Relaxed structures from a DFT study of SiI3N(CH3)2 adsorbed on Si/Ti-terminated Ti5Si3(0001)

They can include metastable forms and reference structures, such as a clean host or a free molecule. Learned potentials proposed many of the starting structures, and made any amorphous part.

A slab (C2H6I3NSi37Ti54, net moment 1.2 μB), relaxed in rev-vdW-DF2 with the first 48 atoms held:
103
Lattice="12.894 0 0 -6.447 11.1665 0 0 0 27.5" pbc="T T F"
Si 6.447 0.807 6
Si 2.525 1.458 6
Si 10.369 1.458 6
Ti 0 1.858 6
Ti 4.838 2.793 6
Ti 8.056 2.793 6
Si 0 4.529 6
Si 3.922 5.18 6
Si 8.972 5.18 6
Ti 6.447 5.58 6
Ti -1.609 6.515 6
Ti 1.609 6.515 6
Si 6.447 8.251 6
Si -2.525 8.902 6
Si 2.525 8.902 6
Ti 0 9.303 6
Ti -4.838 10.237 6
Ti 4.838 10.237 6
Ti 4.298 0 7.276
Ti 8.596 0 7.276
Ti -2.149 3.722 7.276
Ti 2.149 3.722 7.276
Ti -4.298 7.444 7.276
Ti 4.298 7.444 7.276
Ti 1.609 0.929 8.552
Ti 11.285 0.929 8.552
Ti 6.447 1.864 8.552
Si 3.922 2.264 8.552
Si 8.972 2.264 8.552
Si 0 2.915 8.552
Ti 4.838 4.651 8.552
Ti 8.056 4.651 8.552
Ti 0 5.586 8.552
Si -2.525 5.987 8.552
Si 2.525 5.987 8.552
Si 6.447 6.637 8.552
Ti -1.609 8.373 8.552
Ti 1.609 8.373 8.552
Ti 6.447 9.308 8.552
Si -3.922 9.709 8.552
Si 3.922 9.709 8.552
Si 0 10.36 8.552
Ti 4.298 0 9.829
Ti 8.596 0 9.829
Ti -2.149 3.722 9.829
Ti 2.149 3.722 9.829
Ti -4.298 7.444 9.829
Ti 4.298 7.444 9.829
Ti -1.577 6.539 11.048
Ti 1.587 6.528 11.044
Ti -0.005 9.262 11.048
Si 6.445 0.759 11.11
Si 2.544 1.474 11.072
Si 10.345 1.472 11.074
Ti -0.003 1.827 11.078
Ti 4.862 2.808 11.095
Ti 8.03 2.808 11.089
Si 0 4.499 11.114
Si 3.884 5.202 11.109
Si 9.012 5.206 11.11
Ti 6.446 5.551 11.095
Si 6.442 8.226 11.072
Si 2.55 8.917 11.114
Ti -4.875 10.259 11.068
Ti 4.863 10.256 11.078
Si -2.559 8.922 11.184
Ti 4.264 0.045 12.531
Ti 8.624 0.021 12.523
Ti 2.149 3.689 12.533
Ti 10.74 3.688 12.523
Ti 4.326 7.461 12.533
Ti 8.541 7.451 12.53
Ti 1.618 0.947 13.458
Ti 11.27 0.938 13.46
Ti 6.445 1.864 13.469
Ti 4.815 4.664 13.483
Ti 8.056 4.654 13.47
Ti -0.012 5.6 13.523
Si -2.532 5.994 13.544
Ti 1.591 8.377 13.523
Ti 6.436 9.292 13.457
Si -0.01 10.363 13.543
Si 2.512 5.994 13.578
Si -3.967 9.735 13.615
Si 3.959 2.298 13.727
Si 8.932 2.288 13.71
Si -0.005 2.881 13.675
Si 6.436 6.589 13.727
Ti -1.63 8.386 13.739
Si 3.95 9.731 13.675
H -3.822 8.225 16.035
H -2.586 10.366 16.036
N -1.713 8.435 16.152
I -0.175 5.224 16.341
H -2.961 6.7 16.345
I 1.836 8.707 16.341
H -0.836 10.382 16.351
C -2.988 7.771 16.589
C -1.777 9.87 16.591
Si -0.328 7.635 17.006
H -3.149 7.906 17.672
H -1.978 9.941 17.673
I -0.638 7.815 19.491

A slab (C2H6I3NSi37Ti54, net moment 1.4 μB), relaxed in rev-vdW-DF2 with the first 48 atoms held:
103
Lattice="12.894 0 0 -6.447 11.1665 0 0 0 27.5" pbc="T T F"
Si 6.447 0.807 6
Si 2.525 1.458 6
Si 10.369 1.458 6
Ti 0 1.858 6
Ti 4.838 2.793 6
Ti 8.056 2.793 6
Si 0 4.529 6
Si 3.922 5.18 6
Si 8.972 5.18 6
Ti 6.447 5.58 6
Ti -1.609 6.515 6
Ti 1.609 6.515 6
Si 6.447 8.251 6
Si -2.525 8.902 6
Si 2.525 8.902 6
Ti 0 9.303 6
Ti -4.838 10.237 6
Ti 4.838 10.237 6
Ti 4.298 0 7.276
Ti 8.596 0 7.276
Ti -2.149 3.722 7.276
Ti 2.149 3.722 7.276
Ti -4.298 7.444 7.276
Ti 4.298 7.444 7.276
Ti 1.609 0.929 8.552
Ti 11.285 0.929 8.552
Ti 6.447 1.864 8.552
Si 3.922 2.264 8.552
Si 8.972 2.264 8.552
Si 0 2.915 8.552
Ti 4.838 4.651 8.552
Ti 8.056 4.651 8.552
Ti 0 5.586 8.552
Si -2.525 5.987 8.552
Si 2.525 5.987 8.552
Si 6.447 6.637 8.552
Ti -1.609 8.373 8.552
Ti 1.609 8.373 8.552
Ti 6.447 9.308 8.552
Si -3.922 9.709 8.552
Si 3.922 9.709 8.552
Si 0 10.36 8.552
Ti 4.298 0 9.829
Ti 8.596 0 9.829
Ti -2.149 3.722 9.829
Ti 2.149 3.722 9.829
Ti -4.298 7.444 9.829
Ti 4.298 7.444 9.829
Si 6.447 0.775 11.118
Si 2.565 1.481 11.11
Si 10.328 1.481 11.11
Ti 0 1.829 11.091
Ti 4.868 2.811 11.055
Ti 8.025 2.81 11.054
Si 0 4.501 11.077
Si 3.894 5.196 11.122
Si 8.999 5.195 11.121
Ti 6.447 5.546 11.054
Ti -1.579 6.533 11.076
Ti 1.578 6.533 11.075
Si 6.447 8.204 11.111
Si -2.549 8.916 11.076
Si 2.548 8.916 11.076
Ti 0 9.268 11.076
Ti -4.863 10.252 11.09
Ti 4.863 10.252 11.091
Ti -2.123 3.738 12.532
Ti 2.122 3.737 12.532
Ti -4.27 7.459 12.531
Ti 4.27 7.461 12.532
Ti -2.148 11.137 12.531
Ti 2.148 11.136 12.531
Ti 1.621 0.935 13.475
Ti 11.272 0.937 13.476
Ti 0 5.571 13.46
Ti -1.621 8.379 13.458
Ti 1.623 8.379 13.46
Ti 6.448 9.298 13.474
Ti 6.447 1.832 13.551
Si 3.929 2.267 13.581
Si 8.965 2.267 13.579
Ti 4.813 4.668 13.561
Ti 8.081 4.668 13.561
Si 6.447 6.635 13.578
Si 0 2.871 13.705
Si -2.483 6.011 13.68
Si 2.483 6.01 13.677
Si -3.959 9.731 13.704
Si 3.961 9.732 13.706
Si 0 10.31 13.678
I 6.448 1.336 16.392
I 4.423 4.878 16.373
I 8.475 4.88 16.373
Si 6.451 3.664 17.447
N 6.461 3.657 19.156
H 6.559 5.771 19.167
H 6.355 1.567 19.427
C 6.503 4.929 19.873
C 6.383 2.488 20.021
H 7.388 4.976 20.531
H 5.598 5.06 20.492
H 5.474 2.526 20.646
H 7.261 2.442 20.689

A slab (C2H6I3NSi37Ti54, net moment 2 μB), relaxed in rev-vdW-DF2 with the first 48 atoms held:
103
Lattice="12.894 0 0 -6.447 11.1665 0 0 0 27.5" pbc="T T F"
Si 6.447 0.807 6
Si 2.525 1.458 6
Si 10.369 1.458 6
Ti 0 1.858 6
Ti 4.838 2.793 6
Ti 8.056 2.793 6
Si 0 4.529 6
Si 3.922 5.18 6
Si 8.972 5.18 6
Ti 6.447 5.58 6
Ti -1.609 6.515 6
Ti 1.609 6.515 6
Si 6.447 8.251 6
Si -2.525 8.902 6
Si 2.525 8.902 6
Ti 0 9.303 6
Ti -4.838 10.237 6
Ti 4.838 10.237 6
Ti 4.298 0 7.276
Ti 8.596 0 7.276
Ti -2.149 3.722 7.276
Ti 2.149 3.722 7.276
Ti -4.298 7.444 7.276
Ti 4.298 7.444 7.276
Ti 1.609 0.929 8.552
Ti 11.285 0.929 8.552
Ti 6.447 1.864 8.552
Si 3.922 2.264 8.552
Si 8.972 2.264 8.552
Si 0 2.915 8.552
Ti 4.838 4.651 8.552
Ti 8.056 4.651 8.552
Ti 0 5.586 8.552
Si -2.525 5.987 8.552
Si 2.525 5.987 8.552
Si 6.447 6.637 8.552
Ti -1.609 8.373 8.552
Ti 1.609 8.373 8.552
Ti 6.447 9.308 8.552
Si -3.922 9.709 8.552
Si 3.922 9.709 8.552
Si 0 10.36 8.552
Ti 4.298 0 9.829
Ti 8.596 0 9.829
Ti -2.149 3.722 9.829
Ti 2.149 3.722 9.829
Ti -4.298 7.444 9.829
Ti 4.298 7.444 9.829
Si 6.447 0.78 11.077
Si 2.552 1.473 11.123
Si 10.341 1.474 11.119
Ti -0.001 1.823 11.055
Ti 4.868 2.811 11.076
Ti 8.025 2.811 11.076
Si 0 4.482 11.11
Si 3.898 5.194 11.077
Si 8.995 5.193 11.077
Ti 6.447 5.546 11.077
Ti -1.584 6.53 11.09
Ti 1.584 6.53 11.09
Si 6.447 8.22 11.12
Si -2.566 8.926 11.111
Si 2.565 8.925 11.11
Ti 0 9.273 11.091
Ti -4.868 10.255 11.054
Ti 4.868 10.256 11.055
Ti 4.326 0.017 12.532
Ti 8.57 0.015 12.532
Ti 2.176 3.737 12.531
Ti 10.718 3.738 12.532
Ti 4.3 7.415 12.531
Ti 8.595 7.412 12.532
Ti 6.446 1.849 13.46
Ti 4.826 4.657 13.458
Ti 8.069 4.659 13.46
Ti 0.002 5.575 13.474
Ti -1.619 8.38 13.476
Ti 1.621 8.379 13.475
Ti 1.635 0.943 13.563
Ti 11.259 0.945 13.551
Si 0 2.91 13.581
Ti 6.449 9.278 13.557
Si -3.925 9.71 13.578
Si 3.929 9.713 13.58
Si 3.964 2.289 13.679
Si 8.93 2.289 13.677
Si -2.486 6.009 13.705
Si 2.489 6.008 13.703
Si 6.447 6.588 13.681
Si 0.001 10.315 13.706
I 2.006 1.163 16.373
I 10.828 1.176 16.387
I 6.428 8.813 16.378
Si 6.391 11.16 17.447
H -5.167 9.528 19.241
N 6.343 11.126 19.157
H 11.457 1.585 19.366
C -5.67 10.238 19.911
C 12.098 0.942 19.982
H -4.895 10.813 20.449
H -0.076 1.584 20.52
H 11.463 0.433 20.728
H 6.643 9.66 20.651
